GGA-PBEsol gives Ca₄FeNi₂C₅ (C2/m, #12) (biaxially strained by +3% in the (001) plane) (remark: not the ground state) a net moment of 0.2 μB/atom.
LDA predicts that Ni3Fe (Pmmn) (-3% biaxial strain in the (001) plane) has a net moment of 1.1 μB/atom. As measured, unstrained Fe0.25Ni0.75 (Pm-3m) has a saturation moment per atom of 1.22 μB (single crystal, 300 K, atomically ordered, volume magnetization).
LC-ωPBE gives stannite-type CuMn₂InSe₄ (uniaxial [110] strain of -1%) a net moment of 0.0 μB/atom.
r²SCAN predicts that Ni₃Au (P6₃/mmc, #194) has a net moment of 0.5 μB/atom. Experimentally, Ni0.75Au0.25 (alloy, Fm-3m) has a saturation moment per atom of 0.32 μB (quenched solid solution, from saturation magnetisation extrapolated to 0 K).